First-principles data

| formula | symmetry | case | theory | remark | result |
|---|---|---|---|---|---|
| amorphous In-Ga-Zn oxide (In:Ga:Zn = 2:1:3) | - | In atom (neighbours O at 2.07, 2.07, 2.12, 2.13 and 2.19 Å; nearest metal Zn at 2.92 Å; 2.51 Å from the defect) at interstitial H (charge +1; as a hydroxyl; nearest metals Ga at 2.5 Å, In at 2.5 Å, Ga at 2.8 Å, Zn at 2.9 Å and In at 2.9 Å) | LAK ΔSCF on r2SCAN geometries | not checked against measurements; a learned potential made the glass; without the cell's charged background, about 0.2 eV higher per unit of positive charge | XPS chemical shift ΔE_b of the In 3d level relative to its mean in the defect-free film 0.10 eV |
| amorphous InGaZnO_x (In/Ga/Zn molar ratio 2/1/2) | - | In atom (neighbours O at 2.17, 2.18, 2.18, 2.22, 2.22 and 2.43 Å; nearest metal In at 3.09 Å; 3.34 Å from the defect) at interstitial H (charge +1; as a hydroxyl; nearest metals Ga at 2.4 Å, Zn at 2.4 Å, Ga at 2.9 Å, Zn at 3.0 Å and In at 3.3 Å) | HSE06 ΔSCF on r2SCAN geometries | not checked against measurements; a learned potential made the glass; without the cell's charged background, about 0.2 eV higher per unit of positive charge | XPS chemical shift ΔE_b of the In 3d level relative to its mean in the defect-free film 0.46 eV |
| low-density amorphous InGaZnO4 (5.53 g/cm³) | - | In atom (with a share of the trapped electrons; neighbours O at 2.14, 2.21, 2.22 and 2.36 Å; H at 1.96 Å; nearest metal Zn at 2.80 Å; 1.93 Å from the defect) at an O vacancy with one H 2.2 Å away (charge -1; as H on metal; the missing O was bonded to 2 In and 1 Ga; the metals nearest to the vacant site are In at 1.4 Å, In at 1.9 Å, Ga at 2.9 Å, Zn at 3.0 Å and Ga at 3.1 Å) | HSE06 ΔSCF on r2SCAN geometries | not checked against measurements; a learned potential made the glass; it may ionize in a larger cell; metals trap two of the electrons, and in HSE06 such forms are almost never as stable as charge +1; without the cell's charged background, about 0.2 eV higher per unit of positive charge | XPS chemical shift ΔE_b of the In 3d level relative to its mean in the defect-free film -0.47 eV |
| In-Zn-O in the amorphous phase (In:Zn at. ratio 2:1) | - | In atom (with a share of the trapped electrons; neighbours O at 2.14, 2.21, 2.22 and 2.32 Å; nearest metal In at 2.97 Å; 3.24 Å from the defect) at interstitial H (charge -1; as a hydroxyl; nearest metals Zn at 2.5 Å, Zn at 2.6 Å, In at 2.7 Å, In at 2.8 Å and In at 2.9 Å) | HSE06 ΔSCF on r2SCAN geometries | not checked against measurements; a learned potential made the glass; metals trap two of the electrons, and in HSE06 such forms are almost never as stable as charge +1; includes a lasting rearrangement of the glass; without the cell's charged background, about 0.2 eV higher per unit of positive charge | XPS chemical shift ΔE_b of the In 3d level relative to its mean in the defect-free film -0.06 eV |
| amorphous InGaZnO_x (In/Ga/Zn molar ratio 1/4/1) | - | In atom (neighbours O at 2.10, 2.12, 2.13, 2.15, 2.18 and 2.47 Å; nearest metal Ga at 3.04 Å), defect-free, melt-quenched sample 8 | LAK ΔSCF on r2SCAN geometries | not checked against measurements; a learned potential made the glass | XPS chemical shift ΔE_b of the In 3d level relative to its mean in the defect-free film -0.23 eV |
| bixbyite indium oxide | Ia-3 | indium vacancy adjacent to substitutional molybdenum on the indium site, charge 0, on the In site with 6 O at 2.18 Å and the In site with 6 O at 2.13 to 2.23 Å, atom: In with 6 O at 2.09 to 2.62 Å, 3.4 Å from the defect | PBEsol ΔSCF on r2SCAN geometries | such values missed their lab check, which had only other elements | In 3d BE shift referenced to the same crystallographic site in the pristine host 0.03 eV; In 3d core-level binding energy shift relative to the average over In sites in the perfect crystal 0.04 eV |
| amorphous InGaZnO_x (In/Ga/Zn molar ratio 10/1/1) | - | In atom (with a share of the trapped electrons; neighbours O at 2.10, 2.20, 2.24 and 2.26 Å; nearest metal In at 2.75 Å; 2.78 Å from the defect) at an O vacancy holding one H (charge -1; as H on metal; the missing O was bonded to 4 In; nearest metals In at 2.0 Å, In at 2.4 Å, Zn at 2.6 Å, In at 2.8 Å and In at 2.8 Å) | HSE06 ΔSCF on r2SCAN geometries | not checked against measurements; a learned potential made the glass; it may ionize in a larger cell; metals trap two of the electrons, and in HSE06 such forms are almost never as stable as charge +1; includes a lasting rearrangement of the glass; without the cell's charged background, about 0.2 eV higher per unit of positive charge | XPS chemical shift ΔE_b of the In 3d level relative to its mean in the defect-free film -0.21 eV |
| amorphous InGaZnO_x (In/Ga/Zn molar ratio 3/2/1) | - | In atom (with a share of the trapped electrons; neighbours O at 2.13, 2.19 and 2.25 Å; nearest metal In at 2.90 Å; 4.35 Å from the defect) at interstitial H (charge -1; as a hydroxyl; nearest metals In at 2.6 Å, Zn at 2.6 Å, In at 2.7 Å, Ga at 2.8 Å and Ga at 3.0 Å) | LAK ΔSCF on r2SCAN geometries | not checked against measurements; a learned potential made the glass; it may ionize in a larger cell; metals trap two of the electrons, and in HSE06 such forms are almost never as stable as charge +1; without the cell's charged background, about 0.2 eV higher per unit of positive charge | XPS chemical shift ΔE_b of the In 3d level relative to its mean in the defect-free film -0.47 eV |
| In-Ga-O in the amorphous phase (In:Ga at. ratio 1:5) | - | In atom (neighbours O at 2.02, 2.08, 2.18 and 2.49 Å; H at 1.78 Å; nearest metal In at 3.12 Å; 1.78 Å from the defect) at interstitial H (charge -1; as H on metal; nearest metals In at 1.8 Å, In at 2.0 Å, Ga at 2.8 Å, Ga at 2.8 Å and In at 3.2 Å) | LAK ΔSCF on r2SCAN geometries | not checked against measurements; a learned potential made the glass; usually not the lowest form at this charge; includes a lasting rearrangement of the glass; without the cell's charged background, about 0.2 eV higher per unit of positive charge | XPS chemical shift ΔE_b of the In 3d level relative to its mean in the defect-free film 0.01 eV |
| In-Ga-O in the amorphous phase (In:Ga at. ratio 1:1) | - | In atom (neighbours O at 2.06, 2.10, 2.16 and 2.21 Å; H at 1.80 Å; nearest metal Ga at 3.14 Å; 1.8 Å from the defect) at an O vacancy holding two H (charge 0; as two H on metals; the missing O was bonded to 3 In and 1 Ga; nearest metals In at 1.9 Å, In at 2.1 Å, Ga at 2.4 Å, In at 2.5 Å and In at 3.9 Å) | HSE06 ΔSCF on r2SCAN geometries | not checked against measurements; a learned potential made the glass | XPS chemical shift ΔE_b of the In 3d level relative to its mean in the defect-free film -0.20 eV |
| amorphous In-Ga-Zn oxide (In:Ga:Zn = 3:1:1) | - | In atom (with a share of the trapped electrons; neighbours O at 2.23, 2.29, 2.30 and 2.39 Å; nearest metal In at 3.07 Å; 1.78 Å from the defect) at an O vacancy with one H 2.2 Å away (charge -1; as H on metal; the missing O was bonded to 4 In; the metals nearest to the vacant site are In at 1.8 Å, In at 2.0 Å, In at 2.4 Å, In at 2.6 Å and In at 3.7 Å) | r2SCAN ΔSCF | not checked against measurements; a learned potential made the glass; it may ionize in a larger cell; metals trap two of the electrons, and in HSE06 such forms are almost never as stable as charge +1; without the cell's charged background, about 0.2 eV higher per unit of positive charge | XPS chemical shift ΔE_b of the In 3d level relative to its mean in the defect-free film -0.21 eV |
| all-amorphous HfO2-on-In3GaZn2O8 stack | - | In atom (bonded to 4 O at 2.17 to 2.31 Å and 1 Zn at 2.65 Å; 1.9 Å from the defect's centre; 1.4 Å into the amorphous In3GaZn2O8 from the interface) at an O vacancy (charge 0; 0.4 Å into the amorphous HfO2 from the interface) in a stack | HSE06 ΔSCF | atoms' shifts narrowly missed their lab check; one small model of the interface | change in the same atom's In 3d binding energy on introducing the defect -0.75 eV |
| amorphous InGaZnO_x (In/Ga/Zn molar ratio 5/1/3) | - | In atom (with a share of the trapped electrons; neighbours O at 2.10, 2.24, 2.25 and 2.33 Å; nearest metal Zn at 2.58 Å; 2.61 Å from the defect) at interstitial H (charge -1; as a hydroxyl; nearest metals In at 2.5 Å, In at 2.6 Å, In at 2.6 Å, Ga at 2.7 Å and Zn at 3.0 Å) | r2SCAN ΔSCF | not checked against measurements; a learned potential made the glass; it may ionize in a larger cell; metals trap two of the electrons, and in HSE06 such forms are almost never as stable as charge +1; without the cell's charged background, about 0.2 eV higher per unit of positive charge | XPS chemical shift ΔE_b of the In 3d level relative to its mean in the defect-free film -0.33 eV |
| ZB indium phosphide | - | phosphorus vacancy adjacent to substitutional beryllium on the indium site, charge +2, atom: In with 3 P at 2.49 to 2.50 Å, 3.1 Å from the defect | r2SCAN ΔSCF | such values missed their lab check, which had only other elements; one k-point can split like atoms by about 0.3 eV | change in indium 3d binding energy from its perfect-crystal value 1.02 eV; initial-state contribution to the In 3d core-level shift relative to the perfect crystal 1.07 eV; final-state contribution to the In 3d core-level shift relative to the perfect crystal -0.05 eV |
| all-amorphous Al2O3-on-In3GaZn2O8 stack | - | In atom (bonded to 4 O at 2.06 to 2.22 Å and 1 N at 2.16 Å; bonded to the added N; 6.4 Å into the amorphous In3GaZn2O8 from the interface) at an O vacancy with added N (charge -1; 6.8 Å into the amorphous In3GaZn2O8 from the interface) in a stack | HSE06 ΔSCF | atoms' shifts narrowly missed their lab check; one small model of the interface; includes a wider rearrangement of the stack | change in the same atom's In 3d binding energy on introducing the defect -0.27 eV |
| In-Zn-O in the amorphous phase (In:Zn at. ratio 5:1) | - | In atom (neighbours O at 2.06, 2.10, 2.11, 2.15 and 2.22 Å; nearest metal In at 3.14 Å; 2.58 Å from the defect) at interstitial H (charge +1; as a hydroxyl; nearest metals In at 2.6 Å, In at 2.6 Å, In at 2.6 Å, In at 2.8 Å and In at 3.4 Å) | LAK ΔSCF on r2SCAN geometries | not checked against measurements; a learned potential made the glass; without the cell's charged background, about 0.2 eV higher per unit of positive charge | XPS chemical shift ΔE_b of the In 3d level relative to its mean in the defect-free film -0.11 eV |